N on As's site next to Te on As's site in zinc-blende GaAs [F-43m] (charge +1) was studied in r2SCAN (remark: such values missed their lab check; one k-point can split like atoms by about 0.3 eV), where its average change in arsenic 3d binding energy from its perfect-crystal value for 2 atoms 4.4 Å from the defect center (initial-state approximation) equals 0.20 eV, its average change in arsenic 3d binding energy from its perfect-crystal value for 2 atoms 5.1 Å from the defect center (initial-state approximation) equals 0.16 eV, its average change in arsenic 3d binding energy from its perfect-crystal value for 2 atoms 5.2 Å from the defect center (initial-state approximation) equals 0.17 eV and its defect-induced change in the 3d binding energy of one arsenic atom 5.9 Å from the center of the defect (initial-state model, relative to the perfect crystal) equals 0.15 eV. Within HSE06, the Os$_{Zr}$ defect in monoclinic zirconium dioxide [P2$_{1}$/c, monoclinic] (charge +3, spin 1/2, about C1 symmetry, nucleus: O with 1 Os at 2.11 Å, 3 Zr at 2.22 to 2.35 Å and 2 O at 2.34 to 2.39 Å, 2.11 Å from the atom with the most spin) is found to have a principal component of A(¹⁷O) with the smallest absolute value of 0.82 MHz, a ¹⁷O principal hyperfine coupling constant (middle by magnitude) of -3.24 MHz, a largest-magnitude principal value of the ¹⁷O hyperfine tensor of 8.95 MHz and a core contribution to the ¹⁷O Fermi contact term of -1.67 MHz. Within r2SCAN+rVV10, the reaction O-AlH2(NMe3)* + NH3 → O-AlH(NH2)(NMe3)* + H2 (co-reactant's ligand exchange; following O-H* + AlH3(NMe3) → O-AlH2(NMe3)* + H2; the grafted Al is bonded to one O of the surface) on α-cristobalite SiO2(101) with 4.9 single silanols per nm² (1.63 nm² cell) (remark: charges from the smooth valence density) is found to have a Bader atomic charge on the reacting O centre at the saddle point of -1.47 e, a Bader atomic charge on the reacting Al centre at the saddle point of 2.38 e and a Bader atomic charge on the reacting N centre at the saddle point of -1.49 e. An O atom (bonded to 2 Si at 1.60 to 1.62 Å with an angle of 161°; 4.1 Å from the defect's centre; 1.9 Å into the amorphous SiO2 from the interface) at a Si dangling bond (backed by three Si, a centre of the Pb family) (charge 0; spin moment 1 μB; 1.1 Å into the Si from the interface) in a stack of atomistic model 2 of SiO$_{2}$ on the (111) surface of silicon was studied in HSE06 ΔSCF (remark: atoms' shifts narrowly missed their lab check; one small model of the interface; the mean of any spin-split line), where its defect-induced shift in the O 1s binding energy of the same atom equals -0.01 eV. A vanadium-on-Al substitution in alpha-aluminium fluoride was studied in HSE06 (remark: this method missed its lab check on levels), where its 0–0 transition energy for electron capture starting from charge state +1 equals 7.08 eV, its Franck–Condon shift for electron capture at charge +1 equals 1.67 eV, its mean phonon energy ħω for electron capture at q = +1 equals 87 meV, its S (Huang–Rhys, lower bound) for e⁻ capture at q = +1 equals 19.2, its classical ΔE$_{b}$ for nonradiative electron capture at charge +1 equals 4.41 eV and its luminescence peak if a centre of charge +1 captures an electron radiatively equals 5.42 eV. Cu substituting for Co at the coincidence interface of Si-terminated CoSi2(111) with N-terminated wurtzite AlN(000-1) (substituting for Co 1.1 Å from the interface plane, one solute atom per 1.10 nm², matched at 9:13 surface cells, rotated by 13.9°, AlN strained by 0.7% and 0.7%) was studied in r2SCAN (remark: not checked against measurements; an idealized interface, with no sites tried inside the AlN), where its E$_{seg}$ vs. substitutional solute in bulk CoSi$_{2}$ (E$_{seg}$ < 0: segregation favored) equals -0.23 eV. Within LAK on r2SCAN geometries, an O atom (bonded to 3 In at 2.07 to 2.12 Å) (the higher in coupling of 2 such) in amorphous mixed oxide of indium, gallium and zinc in the atomic proportions 10:1:1 (no defects, quench #6) (remark: such values missed their lab check; a learned potential made the glass) is found to have a NQCC C_Q for ¹⁷O of 2.17 MHz. Within r2SCAN ΔSCF on r2SCAN+rVV10 geometries, an N atom (bonded to 2 H and C, and to Ru of the surface) of intact adsorbed MeNH2 on (2×2)-O/Ru(0001) (0.25 ML, hcp hollow) (coverage 0.99 × 10¹⁴ cm⁻²) (remark: not checked against measurements) is found to have a core-level N 1s binding-energy shift (relative to N bonded to 2 H and C in gaseous MeNH2, after adding the adsorbate-free surface's work function) of -0.12 eV, an initial-state part of the N 1s shift (relative to N bonded to 2 H and C in gaseous MeNH2, after adding the adsorbate-free surface's work function) of 3.01 eV and a final-state (screening) part of the N 1s shift (relative to N bonded to 2 H and C in gaseous MeNH2, after adding the adsorbate-free surface's work function) of -3.13 eV.